1. amorphous In-Ga oxide (In:Ga = 1:1), Ga atom (bonded to 4 O; 2.62 Å from the defect) at an O vacancy with one H 2.5 Å away (charge -1; as H on metal; the missing O was bonded to 3 In; the metals nearest to the vacant site are In at 1.6 Å, In at 1.9 Å, In at 2.2 Å, Ga at 3.2 Å and In at 3.5 Å): DFT (r2SCAN) (remark: not checked against measurements; a learned potential made the glass; metals trap two of the electrons, and in HSE06 such forms are almost never as stable as charge +1; without the cell's charged background, about 0.2 eV higher per unit of positive charge; with the core hole its sign may differ) initial-state Ga 1s binding-energy shift (relative to its element's mean in the defect-free film) -0.28 eV, initial-state Ga 1s binding-energy shift (relative to the same atom without the defect) -0.12 eV
2. amorphous In-Ga oxide (In:Ga = 1:5), Ga atom (bonded to 4 O; 3.67 Å from the defect) at an O vacancy holding two H (charge 0; as two H on metals; the missing O was bonded to 3 Ga; nearest metals Ga at 1.9 Å, Ga at 1.9 Å, Ga at 2.1 Å, Ga at 3.1 Å and Ga at 3.6 Å): DFT (r2SCAN) (remark: not checked against measurements; a learned potential made the glass; with the core hole its sign may differ) initial-state Ga 1s binding-energy shift (relative to its element's mean in the defect-free film) 0.04 eV, initial-state Ga 1s binding-energy shift (relative to the same atom without the defect) 0.03 eV
3. amorphous In-Ga-Zn-O (In:Ga:Zn = 2:3:1), Ga atom (bonded to 4 O; to 5 O without the defect; 2.30 Å from the defect) at an O vacancy (charge 0; the missing O was bonded to 1 In, 2 Ga and 1 Zn; nearest metals In at 1.6 Å, Ga at 1.7 Å, Ga at 2.3 Å, Zn at 2.8 Å and Ga at 3.4 Å): DFT (r2SCAN) (remark: not checked against measurements; a learned potential made the glass; with the core hole its sign may differ) initial-state Ga 1s binding-energy shift (relative to its element's mean in the defect-free film) 0.52 eV, initial-state Ga 1s binding-energy shift (relative to the same atom without the defect) 0.28 eV
4. amorphous InGaZnO4 generated with a cooling rate of 3 K/ps, Ga atom (bonded to 4 O; 3.98 Å from the defect) at interstitial H (charge -1; as a hydroxyl; nearest metals Zn at 2.5 Å, In at 2.6 Å, In at 2.7 Å, In at 2.7 Å and In at 2.7 Å): DFT (r2SCAN) (remark: not checked against measurements; a learned potential made the glass; metals trap two of the electrons, and in HSE06 such forms are almost never as stable as charge +1; includes a lasting rearrangement of the glass; without the cell's charged background, about 0.2 eV higher per unit of positive charge; with the core hole its sign may differ) initial-state Ga 1s binding-energy shift (relative to its element's mean in the defect-free film) -0.06 eV, initial-state Ga 1s binding-energy shift (relative to the same atom without the defect) -0.06 eV